Calculated properties

CCSD(T)//ωB97X-D3(BJ) predicts that Zr(CH$_{3}$O)Cl$_{3}$ + CH$_{3}$OH → Zr(CH$_{3}$O)$_{2}$Cl$_{2}$ + HCl (gas-phase protonolysis) (remark: the same calculation in ωB97M-V missed its lab check on transition metals' reaction enthalpies) has a reaction enthalpy at 298 K of 5.4 kJ/mol. r²SCAN on HSE06 geometries predicts that Mo$_{i}$ in α-Al$_{2}$O$_{3}$ (charge +1, spin 1/2, about Ci symmetry, nucleus: Al with 6 O at 1.84 to 1.97 Å, 3.69 Å from the atom with the most spin, mean of 2 alike) (remark: the isotropic part lacks core polarization) has an isotropic ²⁷Al hyperfine coupling a of 9.42 MHz and an axial ²⁷Al hyperfine coupling b (A∥ = a + 2b) of 0.84 MHz. r2SCAN meta-GGA gives Zn2SnO4 (P4122) with H on 1.56% of the O sites (7.7×10²⁰ cm⁻³) (periodic array of neutral dopants, site beside 3 Zn and 1 Sn, at the undoped r2SCAN lattice, site symmetry 1, no spin-orbit coupling) (remark: not checked against measurements) a dopant scattering potential for electrons (rms matrix element times cell volume, between states 0.63 Å⁻¹ apart and 1.11 eV from the band edge) of 140 eV Å³. r2SCAN meta-GGA gives a Ga atom (with a share of the trapped electrons; neighbours O at 1.83, 1.86 and 1.86 Å; nearest metal In at 2.76 Å; 1.73 Å from the defect) at an O vacancy (charge 0; the missing O was bonded to 2 In and 1 Ga; nearest metals In at 1.6 Å, Ga at 1.7 Å, In at 2.2 Å, In at 3.1 Å and Zn at 3.5 Å) in amorphous In-Ga-Zn oxide (In:Ga:Zn = 3:1:1) (remark: such values missed their lab check; a learned potential made the glass) a quadrupole coupling C_Q of ⁷¹Ga of 11.8 MHz and a field-gradient asymmetry η of 0.32. r2SCAN meta-GGA gives an O atom (bonded to 2 In and 1 Ga; 2.03 Å from the defect) at interstitial H (charge +1; as a hydroxyl; nearest metals Zn at 2.6 Å, In at 2.6 Å, In at 2.7 Å, In at 2.7 Å and In at 2.8 Å) in amorphous In-Ga-Zn oxide (In:Ga:Zn = 5:1:3) (remark: not checked against measurements; a learned potential made the glass; without the cell's charged background, about 0.2 eV higher per unit of positive charge; with the core hole its sign may differ) an initial-state O 1s binding-energy shift (relative to its element's mean in the defect-free film) of 0.32 eV and an initial-state O 1s binding-energy shift (relative to the same atom without the defect) of 0.29 eV. optB88-vdW//rev-vdW-DF2 gives the reaction 28/5 CuAl(s) + [CuCl]4(g) → 16/15 Cu9Al4(s) + 2/3 [AlCl3]2(g) (remark: this method missed its lab check, putting depositions too far uphill) an electronic reaction energy of -5.82 eV, a reaction free energy with each gas at 1 bar (200 °C) of -5.38 eV, a reaction free energy with each gas at 1 bar (300 °C) of -5.29 eV and a reaction free energy with each gas at 1 bar (400 °C) of -5.21 eV. HSE06 hybrid DFT predicts that O$_{As}$ in zinc-blende AlAs in F-43m (net spin 0 μB at charge +1 and 1 μB at charge 0) (remark: such energies were too low in their lab check) has a vertical emission energy if radiative (electron capture at charge +1) of 0.30 eV, a vertical photoionization energy (electron release from charge 0) of 1.20 eV, a vertical emission energy if radiative (hole capture at charge 0) of 0.88 eV and a vertical photoionization energy (hole release from charge +1) of 1.79 eV. DFT (PBEsol) predicts that diffusion of the pair of substitutional Mg and a vacancy on Al sites along the Σ5 (310)[001] symmetric tilt grain boundary in θ-CuAl2 (remark: not checked against measurements) has a migration barrier (along [001]) of 1.35 eV, a migration barrier (along [1-30]) of 2.06 eV, a migration barrier in the easiest direction minus the bulk's of 0.37 eV and a migration barrier in the easiest direction minus the bulk's, plus the segregation energy of -0.39 eV. RPBE//rev-vdW-DF2 gives F loss from NbF$_{5}$* to give NbF$_{4}$* and F* on the Si-terminated (10-12) facet of NbSi$_{2}$ already carrying 9.8 H adatoms per nm² (1.53 nm² cell) (remark: it may split as it lands; the layer rearranges into a higher form than its reference, and a lower one may exist) an activation barrier from the adsorbed reactant of 1.13 eV. r²SCAN with semicore states predicts that an O atom (bonded to 1 Ga and 3 Zn at 1.90 to 2.10 Å) in amorphous Ga-Zn oxide (Ga:Zn = 1:2) (defect-free, quenched sample 6) (remark: such values missed their lab check; a learned potential made the glass) has a quadrupole coupling C_Q of ¹⁷O of -2.89 MHz. RPBE//r²SCAN+rVV10 predicts that the reaction C3H8(g) → CH(CH3)2* + H* (dissociative adsorption; CH(CH3)2 goes to the Ga atom and H to the N atom) at two bonded surface atoms (bare Ga and bare N) on clean GaN(11-20) surface (1.14 nm² cell) (remark: r2SCAN+rVV10 missed its lab check on barriers; a lower path may exist) has an activation barrier (from the adsorbed state) of 1.70 eV, a transition-state energy (relative to the separated reactants) of 1.96 eV, a reverse barrier of 1.92 eV and an overall barrier (largest rise from any state to a later one) of 1.96 eV. r2SCAN meta-GGA gives interstitial Li at the As core of the 30° Shockley partial in BAs in F-43m (Burgers vector 1/6⟨112⟩, line along ⟨110⟩, glide plane (111), core structure: glide set, with its core atoms paired along the line, one defect per 13.5 Å of line) (remark: this method missed its lab check in Si; the core shifts or is rebuilt, so it depends on the defects' spacing; includes the potential of a charged line, which depends on the cell) a binding energy to the dislocation (positive if they attract, charge +1) of 0.22 eV. HSE06 on r²SCAN+rVV10 geometries gives Br-doped HfS$_{2}$ (P3̅m1), 2.08% Br_S, 6.2×10²⁰ cm⁻³ (bulk layered crystal, periodic array of neutral dopants, at the undoped r2SCAN+rVV10 lattice, no spin-orbit coupling) (remark: this method missed its lab check) a theoretical change in the band gap (undoped host with as many electrons in jellium) of -0.010 eV, an optical effective mass (undoped host with as many electrons in jellium) of 0.653 m_e and a unscreened plasma energy (undoped host with as many electrons in jellium) of 1.14 eV. HSE06 ΔSCF on r²SCAN+rVV10 geometries gives a surface Zn atom (bonded to 3 S, and to O of the adsorbate; 2.2 Å below the adsorbate-free surface's top heavy atom) beside reacted O3 (split into HO2 (with H from the slab, on S) and HOS (with SH from the slab, on Zn)) on zinc-blende ZnS(110) at one H$_{2}$S per top Zn, of which 1/3 have split into SH and H (coverage 0.82 per nm²) (remark: its lab check passed, but had no case like this; the surface is metastable, as it has a lower form; its calibration, in a metal, may not carry over; other products may be lower) a core-level Zn 2p3/2 binding energy (from the vacuum level of the adsorbate-free surface, calibrated to one measured line) of 1027.02 eV. binary-encounter-Bethe (BEB) theory on G0W0 levels//ωB97X-D3(BJ) gives gaseous SiH(NEt2)2 (name: bis(diethylamido)hydridosilicon) (remark: not checked against measurements) a total electron-impact ionization cross section at 8 eV of 0.198 Å², a total electron-impact ionization cross section at 10 eV of 0.964 Å², a total electron-impact ionization cross section at 12 eV of 1.96 Å², a total electron-impact ionization cross section at 15 eV of 5.18 Å², a total electron-impact ionization cross section at 20 eV of 12.5 Å² and a total electron-impact ionization cross section at 30 eV of 23.1 Å². rev-vdW-DF2//r²SCAN+rVV10 gives Zr(NEtMe)4 adsorbed on hydroxylated bixbyite In2O3(111), with 3.4 bridging OH per nm² (coverage 0.56 per nm², intact) (remark: not checked against measurements; at best metastable, as a reacted form is lower in r2SCAN+rVV10; a bond of the surface opens) an adsorption energy (negative if bound) of -1.37 eV. r²SCAN on HSE06 geometries gives Pt$_{Si}$ in beta-SiC (3C polytype, charge -1, spin 3/2, about Td symmetry, nucleus: C with 4 Si at 1.88 to 1.89 Å, 5.66 Å from the atom with the most spin, mean of 4 alike) (remark: in a test radical the isotropic part was over 25% off the all-electron value) an isotropic ¹³C hyperfine coupling a of 1.64 MHz and an axial ¹³C hyperfine coupling b (A∥ = a + 2b) of 0.06 MHz. RPBE ΔSCF on r²SCAN+rVV10 geometries gives a C atom (bonded to 2 H, N and C) of intact adsorbed (3-aminopropyl)triethoxysilane on Ru(0001) with 1 ML of H in fcc sites (coverage 0.63 per nm²) (remark: not checked against measurements; at best metastable, as a reacted form is lower) a core-level C 1s binding-energy shift (relative to C bonded to 2 H, N and C in gaseous APTES, after adding the adsorbate-free surface's work function) of -0.46 eV. r²SCAN on r²SCAN+rVV10 geometries gives an O atom (in HO2; bonded to H and O, and to Zn of the surface; accepting an H bond from O, donating an H bond to O) of reacted H2O2 (split into HO2 (on Zn) and H (on O)) on hydroxylated wurtzite ZnO(0001) (5.6 bridging OH/nm²) (coverage 0.92 per nm²) (remark: the slab has an unscreened polarization field; other products may be lower) a Bader charge of O (ground state) of -0.76 e, a Bader charge of O (with the core hole, counting its charge) of -0.46 e and an adsorbate's gain of Bader electrons with the core hole (which overstates the charge transfer) of 0.36. optB88-vdW//rev-vdW-DF2 gives the reaction Sc(acac)3* → Sc(CH3C(O)CHC(CH2)O)(acac)2* + H* on Al/Sc-terminated Al3Sc(111) precovered with 10.3 Sc per nm² (2.03 nm² cell, acac: acetylacetonate) (remark: the same calculation in rev-vdW-DF2 missed its lab check on clean surfaces' barriers; the surface itself rearranges) an energy of the transition state relative to the gas-phase reactant of -11.33 eV. PBEsol ΔSCF on HSE06 geometries gives an added F atom (bonded to 1 Ge at 1.78 Å; 0.9 Å into the amorphous HfO2 from the interface) at a Ge dangling bond (backed by three Ge) with added F (charge 0; 0.1 Å into the amorphous HfO2 from the interface) in a stack of HfO$_{2}$/Ge(001) (remark: atoms' shifts narrowly missed their lab check; one small model of the interface; includes a wider rearrangement of the stack; atoms move off their sites) a core-level F 1s binding energy (from the valence band maximum of Ge, calibrated to one measured line) of 683.68 eV. LAK on r²SCAN geometries gives an O atom (bonded to 3 In and 1 Zn; 3.52 Å from the defect) at interstitial H (charge +1; as a hydroxyl; nearest metals Zn at 2.3 Å, In at 2.5 Å, In at 2.6 Å, In at 2.8 Å and In at 2.9 Å) in amorphous In-Zn oxide (In:Zn = 1:2) (remark: such values missed their lab check; a learned potential made the glass; the sign means little, as η is near 1) a quadrupole coupling C_Q of ¹⁷O of 1.78 MHz. r²SCAN+rVV10 predicts that a Ga dangling bond back-bonded to three N atoms near the interface of SiO$_{2}$ on the polar faces of GaN (0.7 Å into the GaN from interface 1, the Ga face, (0001), of GaN against SiO2, total charge 0, reaction: Ga-H + HF → Ga-F + H2) (remark: one path at one site in one model; an end point may not be fully relaxed; not checked against measurements) has a reaction energy from separated reactants to separated products of -0.87 eV. r2SCAN meta-GGA gives O trapped at a vacancy of Zr in ZrB$_{2}$ in P6/mmm (remark: not checked against measurements) a log10 of the vacancies per host atom needed to trap half of the O (100 °C) of -24.0, a log10 of the vacancies per host atom needed to trap half of the O (400 °C) of -13.7 and a log10 of the vacancies per host atom needed to trap half of the O (800 °C) of -8.9. ωB97M-V/SMD//B3LYP-D4 predicts that the aqueous cleavage of the Ge-O bond of Ge(GeH3)(OH)2-OGeH3 (a cluster model of germanium's native oxide) by F⁻ (3 further explicit waters, etchant at 1 mol/L, associative path) (remark: this method missed its lab check) has an electronic energy of the reactant complex relative to the separated reactants of -56.6 kJ/mol, an electronic energy of the first transition state relative to the separated reactants (Ge-F forms) of -36.3 kJ/mol, an electronic energy of the intermediate relative to the separated reactants (adduct) of -46.8 kJ/mol, an electronic energy of the second transition state relative to the separated reactants (Ge-O breaks) of -3.2 kJ/mol and an electronic energy of the product complex relative to the separated reactants of -43.6 kJ/mol. harmonic transition-state theory on rev-vdW-DF2 predicts that the dissociation of adsorbed Al(CH$_{2}$CHCH$_{2}$)I$_{2}$ into adsorbed AlI$_{2}$ and CH$_{2}$CHCH$_{2}$ on the Al-terminated NiAl(100) surface (remark: this method missed its lab check on barriers) has a log10 of the forward rate constant in s⁻¹ (200 °C) of 8.1, a log10 of the forward rate constant in s⁻¹ (300 °C) of 8.9, a log10 of the forward rate constant in s⁻¹ (400 °C) of 9.4 and a log10 of the reaction probability per collision from the gas (300 °C) of 0.0. ωB97M-V/SMD//B3LYP-D4 with no outer waters predicts that the aqueous conversion of [Zn(C2H2N3)(C2H3N3)(H2O)4]⁺ (octahedral, singlet, ligand bound by 2 ring N, protonated at ring N) to [Zn(C2H2N3)(C2H3N3)(H2O)3]⁺ (trigonal bipyramidal, singlet, ligand bound by 2 ring N, protonated at ring N) (balanced by liquid water; ligand, in any protonation state: 1,2,4-triazole) (remark: not checked against measurements) has a standard Gibbs energy change at 25 °C of -4.0 kJ/mol. HSE06 on r²SCAN geometries predicts that an O atom (bonded to 3 Ga; 2.67 Å from the defect) at an O vacancy (charge 0; the missing O was bonded to 2 Ga and 1 Zn; nearest metals Ga at 1.6 Å, Ga at 1.7 Å, Zn at 2.6 Å, Ga at 3.0 Å and Ga at 3.3 Å) in amorphous Ga-Zn-O with Ga:Zn = 5:1 (remark: such values missed their lab check; a learned potential made the glass) has a quadrupole coupling C_Q of ¹⁷O of 4.99 MHz. HISS gives Hg on Mg's site in MgO in Fm-3m (net spin 0 μB at charge 0 and 1 μB at charge -1) (remark: such values missed their lab check) a vertical photoionization energy (electron release from charge -1) of 2.70 eV and a vertical emission energy if radiative (hole capture at charge -1) of 5.11 eV. rev-vdW-DF2 predicts that the reaction HCOOH* → HCO* + OH* on Ir(111) precovered with 1.9 hfac per nm² (1.61 nm² cell, hfac: hexafluoroacetylacetonate) (remark: this method missed its lab check on clean surfaces' barriers) has an activation barrier from the adsorbed reactant of 0.48 eV. HSE06-D3(BJ)//r²SCAN+rVV10 with a ωB97M-V cluster correction gives the etch step (*Si)2(*SiCl)SiCl + Cl(g) → (*Si)(*SiCl)SiCl2 + *Si• (Cl• breaking the Si-Si back bond; biaxially strained by +2%) on Cl-terminated Si(100)-(2×1), one Cl per dimer atom (1.23 nm² cell) (remark: r2SCAN+rVV10 missed its lab check on barriers; a barrierless path may exist; semilocal DFT tends to lower or remove radicals' barriers; the saddle may be that of another motion) an activation barrier (from the adsorbed state) of 0.05 eV and a reverse barrier of 1.42 eV. rev-vdW-DF2 gives the band of the Si-O stretch of OH bonded to Si (mixed with the bend of OH bonded to Si; motion of the slab's own bonds; the higher in wavenumber of 2 such; one mode per cell) at the reacting site before the step O-SiMe3* + SiH2Cl2 → O-SiH2Cl* + SiMe3Cl (earlier: SiMe3(NMe2) binds at O-H and loses NMe2 as HNMe2) on low-cristobalite SiO$_{2}$(101) (single-silanol coverage: 4.9 nm⁻²) (1.6 nm² cell) (remark: such values missed their lab check in r2SCAN+rVV10) a harmonic wavenumber of 928 cm-1.